crystal; space group; case; functional; remark; result
amorphous Al2O3 between TiN(001) electrodes; -; "Al atom (bonded to 5 O at 1.94 to 2.08 Å and 1 N at 2.04 Å; 2.3 Å into the amorphous Al2O3 from the electrode's outer plane) in a stack"; r²SCAN ΔSCF; "atoms' shifts narrowly missed their lab check; one small model of the interface; the stack has a lower, rebuilt form; the shift's zero is unsure by a few tenths of an eV; the frozen core made Al's shifts 12% off in test molecules"; core-level Al 2p binding-energy shift (relative to the mean line 3 to 5.5 Å from the metal in the amorphous Al2O3) 0.03 eV
*SiI3N(CH3)2 → *SiI2N(CH3)2 + *I on t-WSi2(112) (tetragonal phase, Si-terminated); -; -; rev-vdW-DF2; this method missed its lab check; "activation barrier from the adsorbed reactant 0.17 eV; energy of the transition state relative to the gas-phase reactant -1.04 eV"
w-ZnO:Be with Be at 25% of cation sites; -; stress-free, single Zn36Be12O48 special quasirandom structure, collective polarization reversal through the hexagonal-BN-like intermediate; DFT (r2SCAN); "the same calculation in r2SCAN+rVV10 missed its lab check; real films switch at far lower fields"; "intrinsic coercive field from the path's steepest slope (forward) 23.3 MV/cm; intrinsic coercive field from the path's steepest slope (backward) 24.7 MV/cm"
L10 TiGa; -; -; r²SCAN + Boltzmann transport; this method missed its lab check; "electron mean free path at 295 K, as ρλ over the phonon-limited resistivity (along a) 7.54 nm; electron mean free path at 295 K, as ρλ over the phonon-limited resistivity (along c) 4.77 nm; current-weighted electron mean free path at 295 K (along a) 7.94 nm; current-weighted electron mean free path at 295 K (along c) 6.50 nm"
amorphous SiO2 slab with 4.1 Si-bound CH3 groups per nm² of surface; -; etch step (*O)3Si(CH3) + HF(g) → (*O)3SiF + CH4(g) (HF replacing CH3), initial d(Si-O) = 1.61, 1.64, 1.66 Å and d(Si-C) = 1.84 Å at the reacting Si, 1.84 Å bond broken, cell area 1.45 nm²; r²SCAN+rVV10; "one patch of a glass that a learned potential made; one site of one small amorphous model"; "Si-F distance at the transition state (a bond that the reaction forms) 1.92 Å; C-H distance at the transition state (a bond that the reaction forms) 1.36 Å; F-H distance at the transition state (a bond that the reaction breaks) 1.16 Å; Si-C distance at the transition state (a bond that the reaction breaks) 2.11 Å; lower bound on the transition state's imaginary frequency 850 cm-1"
pristine NiAl (110) facet; -; "N atom (bonded to 2 C and Hf; one of 2 alike) of intact adsorbed Hf(NMe2)4, θ = 1.08 nm⁻²"; r²SCAN on r²SCAN+rVV10 geometries; -; Bader charge of N (ground state) -1.28 e
polar dissociation of an isolated PtBr(CO) molecule to PtBr⁻ and CO⁺ by electron impact; -; -; ωB97M-V//ωB97X-D3(BJ); "not checked against measurements; unsure, as CCSD(T) disagrees; includes a large, rough spin-orbit shift"; thermochemical threshold energy at 0 K 14.55 eV
a-InGaZnO4 (cooling rate 3 K/ps); -; O atom (bonded to 4 In at 2.16 to 2.40 Å), defect-free quenched configuration #3; HSE06 on r²SCAN geometries; "such values missed their lab check; a learned potential made the glass"; quadrupole coupling C_Q of ¹⁷O 1.44 MHz
Ru (0001), bare; -; reaction SiH(NMe2)3 → Si(NMe2)3* + H* (SiH(NMe2)3 = tris(dimethylamino)silane), 1.01 nm² supercell, gas pressure 10 Pa; transition-state theory on rev-vdW-DF2//r²SCAN+rVV10; "this method missed its lab check on sticking probabilities; an upper limit; no saddle was found"; log10 of the reaction probability per collision (250 °C) 0.0
SiF-covered Si-terminated Mo3Si(110); -; 1.35 nm² surface supercell; r²SCAN+rVV10//rev-vdW-DF2; not checked against measurements; "mean formation energy per adsorbate (0.7 per nm², against HF(g), SiH4(g) and H2(g)) -1.74 eV; mean formation energy per adsorbate (3.0 per nm², against HF(g), SiH4(g) and H2(g)) -1.86 eV; mean formation energy per adsorbate (5.9 per nm², against HF(g), SiH4(g) and H2(g)) -1.72 eV; mean formation energy per adsorbate (8.9 per nm², against HF(g), SiH4(g) and H2(g)) -1.61 eV; mean formation energy per adsorbate (11.8 per nm², against HF(g), SiH4(g) and H2(g)) -1.43 eV"
glassy Ga2O3; -; O atom (bonded to 3 Ga at 1.90 to 2.01 Å), defect-free quenched configuration #3; r²SCAN with semicore states; "such values missed their lab check; a learned potential made the glass"; quadrupole coupling C_Q of ¹⁷O 7.07 MHz
Nb2AlC MAX phase; P63/mmc; r²SCAN geometry; r²SCAN + spin-orbit coupling + Boltzmann transport with a constant mean free path; "the same calculation in r2SCAN missed its lab check; so anisotropic that a polycrystal's value can lie far from the mean"; "ordinary weak-field Hall coefficient at 295 K (negative if electron-like) (field along a) -3.17 ×10⁻¹⁰ m³/C; ordinary weak-field Hall coefficient at 295 K (negative if electron-like) (field along c) -1.31 ×10⁻¹⁰ m³/C; ordinary weak-field Hall coefficient at 295 K (negative if electron-like) (averaged over directions) -2.55 ×10⁻¹⁰ m³/C"